Calculated properties

| Formula | Space group | System | Method | Remark | Surface energy γ [J m-2] |
|---|---|---|---|---|---|
| Hf₂CoAu | P2₁/m | (010) surface, film 8.3 angstroms in thickness | r2SCAN | - | 2.06 |
| Sn₂Se₃ | Pnma | (010) surface, film 4.0 angstroms in thickness | SevenNet-l3i5 (machine-learned potential) | - | 0.08 |
| IrGe₂ | Fm3̄m | (110) surface, film 12.5 angstroms in thickness | HSE06 | doubtful: it includes the strain energy of another functional's geometry | 1.14 |
| CsBeF₃ | P2₁2₁2₁ | (100) surface, film 4.8 angstroms in thickness | PBEsol | - | 0.16 |
| Mg₂Cd₂ZnS₅ | Imm2 | (100) surface, film 4.0 angstroms in thickness | PBEsol | - | 0.45 |
| LiAg₃Cl₄ | I4̄2m | (100) surface, film 8.7 angstroms in thickness | MACE-MPA-0+D3(BJ) (machine-learned potential) | - | 0.36 |
| TiNb | P4/mmm | (110) surface, film 14.5 angstroms in thickness | PBEsol | - | 2.18 |
| ScPd₆Ga₂ | C2/m | (010) surface, film 9.0 angstroms in thickness | PET-OMat-S (machine-learned potential) | doubtful: the cells may differ in a second way, such as a distortion that only some of them made, so their differences needn't come from the stated change | 0.99 |
| HgZnSeTe | P3m1 | (112̄0) surface, film 8.6 angstroms in thickness | r2SCAN+D4+SOC | doubtful: it includes the strain energy of another functional's geometry | 0.22 |
| NbNiSi | Pnma | (001) surface, film 3.5 angstroms in thickness | SG4 | doubtful: it includes the strain energy of another functional's geometry | 2.77 |
| SrAuCuSi₂ | I4̄m2 | (100) surface, film 4.2 angstroms in thickness | r2SCAN+SOC | - | 1.00 |
| InGa₂AlSe₆ | C2/c | (001) surface, film 9.8 angstroms in thickness | LDA | doubtful: it includes the strain energy of another functional's geometry | 0.43 |
| ZnO | I4cm | (110) surface, 9.0 Å film | r2SCAN+rVV10 | doubtful: it includes the strain energy of another functional's geometry | 1.20 |
| BaPtNiAl₅ | Imm2 | (100) surface, film 8.2 angstroms in thickness | mBEEF | doubtful: it includes the strain energy of another functional's geometry | 1.26 |
| BaCuCrAs₂ | I4̄m2 | (100) surface, film 6.1 angstroms in thickness | PBEsol | doubtful: the cells may differ in a second way, such as a distortion that only some of them made, so their differences needn't come from the stated change | 1.01 |
| Y2N | R-3m | (11-20) surface, 8.7 Å film | r2SCAN | - | 1.38 |
| La₂PtGa | P2₁/m | (100) surface, film 17.1 angstroms in thickness | MACE-MPA-0 (machine-learned potential) | - | 0.72 |
| SrIn₂N₂ | P6₃/mmc | (112̄0) surface, film 3.5 angstroms in thickness | r2SCAN+D3(BJ)+SOC | - | 0.99 |
| CoPdNi₂ | P3m1 | (112̄0) surface, film 7.7 angstroms in thickness | PBEsol | - | 2.24 |
| Ga5N2P2As | Imm2 | (100) surface, 7.3 Å film | r2SCAN | - | 0.85 |
| Rh₄CuAl₅ | P4/mmm | (110) surface, film 8.4 angstroms in thickness | r2SCAN | - | 1.89 |
| Zr₄GeC₂As | P6̄m2 | (112̄0) surface, film 6.7 angstroms in thickness | r2SCAN | - | 1.97 |
| KScSe2 | R3m | (11-20) surface, 17.7 Å film | mBEEF | doubtful: it includes the strain energy of another functional's geometry | 0.49 |
| Zr₂Ti₂C₃ | C2/m | (001) surface, film 15.8 angstroms in thickness | HSEsol | doubtful: it includes the strain energy of another functional's geometry | 2.34 |
| Ga2O3 | Pbcn | (100) surface, 14.7 Å film | r2SCAN+D3(BJ) | doubtful: the cell isn't fully relaxed | 1.61 |
| Ca5Au4Ge | P4/mmm | (110) surface, 7.5 Å film | optB88-vdW | doubtful: it includes the strain energy of another functional's geometry | 0.81 |
| Pt₄Cu₅ | I4/mmm | (100) surface, film 15.8 angstroms in thickness | PBEsol | - | 2.15 |
| SrAg₂InGa | Imm2 | (010) surface, film 6.7 angstroms in thickness | HSE06 | doubtful: it includes the strain energy of another functional's geometry | 0.76 |
| Hf₃Zr₂Ti₂N₇ | C2/m | (100) surface, film 9.8 angstroms in thickness | r2SCAN+SOC | - | 2.13 |
| K₂CaSn₂S₄ | C2/m | (100) surface, film 13.0 angstroms in thickness | TM | doubtful: it includes the strain energy of another functional's geometry | 0.32 |
| Mg₂Ir₃Sb | P3̄m1 | (101̄0) surface, film 15.3 angstroms in thickness | HISS | doubtful: it includes the strain energy of another functional's geometry | 1.69 |
| arsenopyrite-type RhSb₂ | - | (001) surface, film 6.0 angstroms in thickness | LDA | doubtful: it includes the strain energy of another functional's geometry | 0.81 |